DFT results

Compound & Symmetry & Case & Theory & Calculated energy band gap [eV] & experiment \\
\hline
GaGe2Bi & I-42d & (110) surface, 4.2 Å film & HSEsol & 0.0 & - \\
InAg$_2$Y & Fm-3m & - & DFT-HSE06 & 0.0 & - \\
AlNaI$_4$ & I-4 & (100) slab, 14.3 Å slab & DFT (LDA) & 3.6 & - \\
RuPt & R-3m & (11-20) surface, 8.1 Å film & r²SCAN+rVV10 & 0.0 & - \\
AlInCu$_2$Se$_4$ & I-42m & (100) slab, 8.5 Å slab & HSE12 & 1.4 & - \\
GaNiV & I4mm & (110) slab, 3.8 Å slab & PBEsol+DMFT & 0.0 & - \\
InAuPd & R-3m & (11-20) slab, 6.6 Å slab & rev-vdW-DF2 & 0.0 & - \\
AuSn & Pm-3m & (110) slab, 14.8 Å slab & MS0 & 0.0 & bulk AuSn (B8_1, P63/mmc): band gap 0 eV (a metal, no gap) \\
CoIr$_2$Ru & I4/mmm & (100) slab, 3.7 Å slab & DFT-PBEsol & 0.0 & - \\
AgLaSeTe & R-3m & (11-20) slab, 4.7 Å slab & DFT-HSE06 & 2.4 & - \\
MnMoV$_2$ & Fm-3m & - & DFT-PBEsol & 0.0 & - \\
Cd$_8$Te$_3$Se$_4$S & Cm & - & DFT-HSE06 & 1.3 & - \\
Zn$_3$BeSe$_4$ & R3m & (11-20) slab, 3.9 Å slab & DFT-HSE06 & 3.7 & - \\
NbAl$_2$KO$_6$ & C2/c & - & DFT-PBEsol & 4.1 & - \\
AuIrSr$_4$ & P4/mmm & (101) slab, 12.7 Å slab & DFT-HSE06 & 0.0 & - \\
W$_3$Ta & Immm & (010) slab, 9.0 Å slab & HISS & 0.0 & - \\
InHg$_2$AgSe$_2$S$_2$ & Fmm2 & - & DFT-HSE06 & 0.7 & - \\
Mo$_6$Ti & Fmmm & (100) slab, 6.3 Å slab & r²SCAN+SOC & 0.0 & - \\
AuLaS$_2$ & C2/m & (010) slab, 9.2 Å slab & HSE03 & 2.4 & - \\
FrHPo & Amm2 & - & HISS & 0.0 & - \\
MgS$_2$ & Pa-3 & (110) slab, 8.6 Å slab & DFT-PBEsol & 1.9 & - \\
AgCs$_2$Cl$_7$ & I4/mmm & - & r²SCAN+D4 & 1.1 & - \\
Ag$_2$BaSiSe$_2$Te$_2$ & Fmm2 & - & DFT-r2SCAN & 0.8 & - \\
Al$_2$InNP$_2$ & Imm2 & (100) slab, 5.6 Å slab & DFT-HSE06 & 1.7 & - \\
V$_2$ZrTe$_6$ & C2/m & nanosheet, number of layers: 2 & HSE06+D3(BJ) & 0.0 & - \\
LaAuCu2 & - & (11-20) film, about 9 Å thick (on the ordered crystal's own axes), with Pt for the outermost Au & DFT-HSE06 & 0.0 & - \\
W$_2$P$_3$ & C2/m & (100) slab, 10.4 Å slab & r²SCAN+D3(BJ)-ATM+SOC & 0.0 & - \\
CoTaTe$_5$ & Cmcm & nanosheet, 1 ML & DFT-HSE06 & 0.0 & - \\
Ga$_3$FeNb$_2$ & P6$_3$/mmc & (10-10) slab, 4.4 Å slab & DFT-HSE06 & 0.0 & - \\
Na2LiBiO4 & Fmmm & - & mBJ & 2.4 & - \\
MoAl$_2$O$_6$ & P4$_2$/mnm & - & HSE12s & 2.5 & - \\
SnAsSe$_3$ & R3m & nanosheet, number of layers: 2 & rev-vdW-DF2 & 0.0 & - \\